DFT results

- La$_{2}$Co$_{2}$In in Cmmm, #65: r2SCAN + SOC In orbital moment for magnetization along the c axis 0.002 μ_B, orbital contribution to the In magnetic moment with spins oriented along the a axis 0.001 μ_B
- MnPd4Au in Cmmm: r2SCAN + SOC orbital contribution to the Mn magnetic moment with spins oriented along the a axis 0.017 μ_B, Mn orbital moment for magnetization along the b axis 0.012 μ_B
- CrPdAs in Pnma, #62: r2SCAN + SOC orbital contribution to the Cr magnetic moment with spins oriented along the a axis -0.011 μ_B, orbital contribution to the As magnetic moment with spins oriented along the a axis 0.004 μ_B, Cr orbital moment for magnetization along the b axis -0.014 μ_B, As orbital moment for magnetization along the b axis 0.004 μ_B
- C4H8Cl3MnN in Cmc21: r2SCAN + SOC Mn orbital moment for magnetization along the b axis 0.005 μ_B, orbital contribution to the Mn magnetic moment with spins oriented along the a axis 0.005 μ_B